First-principles data

Within HISS, a (0 1 0) slab of Ba3LaS4 (P2/c) (8.7 Å film) is found to have a density of states within about 0.2 eV of the Fermi energy of 0.472 states/eV per atom. Within r2SCAN+SOC, the (010) surface of TiV2WN2 (Imm2) (8.4 Å film) is found to have a density of states within about 0.2 eV of the Fermi energy of 0.804 states/eV per atom. Within r2SCAN, the (11-20) surface of W2RuIr4Cu (P3m1) (6.8 Å film) is found to have a density of states within about 0.2 eV of the Fermi energy of 0.975 states/eV per atom. Within PBEsol, CaYPt2 (Fm-3m) is found to have a density of states within about 0.2 eV of the Fermi energy of 0.422 states/eV per atom and a mean magnitude of the group velocity on the Fermi surface of 8.268 10⁵ m/s. The (110) surface of Sc3Rh2Al (P4/mmm) (9.1 Å film) was studied in SG4 (remark: doubtful), where its density of states within about 0.2 eV of the Fermi energy equals 0.717 states/eV per atom. Within PBEsol, Fe2Co3Ni4 (C2/m) is found to have a density of states within about 0.2 eV of the Fermi energy of 0.998 states/eV per atom, a near-EF spin polarization of -65.08 %, a VRH shear modulus G of 97.91 GPa, an aggregate Young's modulus Y (VRH) of 256.7 GPa, a maximum local spin moment of 2.625 μ_B and an isotropic Poisson ratio (VRH) of 0.311. Within WC, a (110)-oriented film of TaCuZn2 (about 8 Å thick, with Au for the outermost Cu) is found to have a density of states within about 0.2 eV of the Fermi energy of 0.357 states/eV per atom. A (1 1 0) slab of V2MoPd (P4/mmm) (8.7 Å film) was studied in r2SCAN, where its density of states within about 0.2 eV of the Fermi energy equals 0.875 states/eV per atom. Within PBEsol, ScNi2P2 (I4/mmm) is found to have a density of states within about 0.2 eV of the Fermi energy of 0.294 states/eV per atom, a VRH shear modulus G of 84.49 GPa, an aggregate Young's modulus Y (VRH) of 218.3 GPa, an elastic constant C11 of 284.2 GPa, an elastic constant C12 of 83.29 GPa and an elastic constant C13 of 135.4 GPa. The (110) surface of CoPtNi3 (I4mm) (7.3 Å film) was studied in r2SCAN, where its density of states within about 0.2 eV of the Fermi energy equals 1.081 states/eV per atom, its near-EF spin polarization equals -66.73 % and its maximum local spin moment equals 2.087 μ_B. A (1 0 0) slab of CaAu2Si2 (I4/mmm) (12.9 Å film) was studied in vdW-DF3-opt2, where its density of states within about 0.2 eV of the Fermi energy equals 0.397 states/eV per atom. Mn3Cu4Ge2 (P-62m) was studied in HISS, where its density of states within about 0.2 eV of the Fermi energy equals 0.267 states/eV per atom, its near-EF spin polarization equals -13.70 % and its maximum local spin moment equals 4.210 μ_B. BaY2O2 (I4/mmm) was studied in LDA, where its density of states within about 0.2 eV of the Fermi energy equals 0.681 states/eV per atom. TaRh2 (Cmcm) was studied in HISS, where its density of states within about 0.2 eV of the Fermi energy equals 0.427 states/eV per atom. A (11-20) slab of Co3PdNi2 (P3m1) (3.8 Å film) was studied in HSE06 (remark: doubtful: the cells may be in different spin or electronic states, so their differences needn't come from the stated change), where its density of states within about 0.2 eV of the Fermi energy equals 0.241 states/eV per atom and its near-EF spin polarization equals -0.95 %. The (100) surface of Rh7In3 (C2/m) (13.7 Å film) was studied in r2SCAN, where its density of states within about 0.2 eV of the Fermi energy equals 1.151 states/eV per atom. SmRh2Ge2 (I4/mmm) was studied in HSE06, where its density of states within about 0.2 eV of the Fermi energy equals 0.393 states/eV per atom, its near-EF spin polarization equals 41.32 % and its maximum local spin moment equals 5.796 μ_B. A (0 0 1) slab of NbAu2 (Cmcm) (4.8 Å film) was studied in PBEsol, where its density of states within about 0.2 eV of the Fermi energy equals 0.430 states/eV per atom. Within vdW-DF-C09, Mg7Pd2Ag (P3m1) is found to have a density of states within about 0.2 eV of the Fermi energy of 0.401 states/eV per atom. A (11-20) slab of SrMgCu2Zn2 (P-3m1) (8.6 Å film) was studied in PBEsol (remark: doubtful), where its density of states within about 0.2 eV of the Fermi energy equals 0.588 states/eV per atom. HfAuZn4 (P6/mmm) was studied in HSE06, where its density of states within about 0.2 eV of the Fermi energy equals 0.297 states/eV per atom. A (1 0 0) slab of LaPt2Zn2 (I4/mmm) (4.0 Å film) was studied in HISS (remark: doubtful), where its density of states within about 0.2 eV of the Fermi energy equals 0.287 states/eV per atom. A (0001) slab of Ta2Co3Au2 (R-3m) (13.3 Å film) was studied in PBEsol, where its density of states within about 0.2 eV of the Fermi energy equals 0.828 states/eV per atom, its near-EF spin polarization equals -10.30 % and its maximum local spin moment equals 0.916 μ_B. Within PBEsol, the (100) surface of HfZrCN (I-4m2) (6.9 Å film) (remark: doubtful) is found to have a density of states within about 0.2 eV of the Fermi energy of 0.277 states/eV per atom.